First-principles data

rVV10 run on C16H14IN3Se2 (space group P1, No. 1) (remark: doubtful: the cell isn't fully relaxed) finished: mean electron mass = 3.59 m_e
r2SCAN+rVV10 run on C4H8N2O2Se (space group P-1, No. 2), uniaxial [010] strain of -3% (remark: doubtful) finished: mean electron mass = 3.79 m_e
HSE06 run on beta-CuAlO2 finished: mean electron mass = 0.41 m_e
HSE06+D3 run on SiP2O6F2 (space group P-3, No. 147) finished: mean electron mass = 0.54 m_e
AM05 run on Ca4H6BrCl (space group C2/m, No. 12) (remark: doubtful) finished: mean electron mass = 0.72 m_e
r2SCAN run on RbK4CuAs2 (space group R-3m) finished: mean electron mass = 0.23 m_e
PBEsol run on KMgBiF6 (space group P312, No. 149), under an applied pressure of 3 GPa finished: mean electron mass = 1.37 m_e
HLE16 run on C6H14S5 (space group C2, No. 5), under an applied pressure of 3 GPa finished: mean electron mass = 1.50 m_e
HSE06 run on In3Y4BN8 (space group P3m1) finished: mean electron mass = 0.15 m_e
AK13 run on ordered GaSe0.5S0.5 (space group P2/m, No. 10), uniaxial [010] strain of +1% finished: mean electron mass = 0.48 m_e
PBEsol run on Na2BaSrB2O6 (space group Cm), +1% biaxial strain in the (100) plane finished: mean electron mass = 0.51 m_e
LDA run on Na3AuS2 (space group R32, No. 155) finished: mean electron mass = 0.52 m_e
PBEsol run on TiO2 (space group Ama2, No. 40), with the lattice vectors of GeO2 (remark: doubtful) finished: mean electron mass = 2.27 m_e; vs measured: unstrained TiO2 (anatase, I41/amd): electron mass 1 m_e (smallest effective mass, slightly oxygen-deficient)
rev-vdW-DF2 run on HfPtS3Te (space group P3m1, No. 156), uniaxial [0001] strain of +3% (remark: doubtful: the gap is so narrow that the bands may be inverted) finished: mean electron mass = 0.60 m_e
r2SCAN run on CaLaCuS3 (space group Cmcm, No. 63) finished: mean electron mass = 0.91 m_e
r2SCAN run on ordered Mg0.4Zn0.6S (space group I-4m2, No. 119), with the lattice vectors of Mg2Cd3S5 finished: mean electron mass = 0.21 m_e
optB88-vdW run on AgAlS2 (space group Pna21), +3% uniaxial strain along [001] finished: mean electron mass = 0.22 m_e
rVV10 run on C12H16NiO2Se8 (space group P-1, No. 2), with the lattice vectors of C12H16NiO2S8 finished: mean electron mass = 1.42 m_e
PBEsol+D3 run on Cs2Ge2Se5 (space group P21/c) finished: mean electron mass = 0.43 m_e
r2SCAN+rVV10 run on C9H5N (space group P-1, No. 2), -1.5% equibiaxial strain in (010) finished: mean electron mass = 1.32 m_e
r2SCAN run on Mg2BeCd3Te6 (space group P3m1), -0.5% biaxial strain in the (0001) plane finished: mean electron mass = 0.15 m_e
revTPSS run on LaPbO2Br (space group I4mm, No. 107) finished: mean electron mass = 0.43 m_e
LDA run on C5Br8F4N2O (space group C2/c, No. 15) finished: mean electron mass = 2.25 m_e
PBEsol run on CdPb3Se4 (space group I-42m, No. 121) (remark: doubtful) finished: mean electron mass = 0.51 m_e
PBEsol run on Pb2NbIrO6 (space group Fm-3m, No. 225) finished: mean electron mass = 0.27 m_e
r2SCAN run on ordered Ba0.5Ca1.5ZnNAs (space group Pm, No. 6) finished: mean electron mass = 0.92 m_e
PBEsol run on Li2MnGeSe4 (space group I-42m, No. 121) finished: mean electron mass = 0.86 m_e
LDA run on CdZrF6 (space group Cmme, No. 67) finished: mean electron mass = 0.64 m_e
r2SCAN run on NaClF6 (space group R-3m, No. 166) (remark: doubtful) finished: mean electron mass = 2.42 m_e
r2SCAN run on CaAsO3 (space group R-3, No. 148) finished: mean electron mass = 0.40 m_e
LAK run on LaIn2BiSe4 (space group P2/m) (remark: doubtful) finished: mean electron mass = 0.22 m_e
HSE06+D3 run on CS2 (space group Pbcn, No. 60), under an applied pressure of 0.5 GPa (remark: doubtful) finished: mean electron mass = 1.28 m_e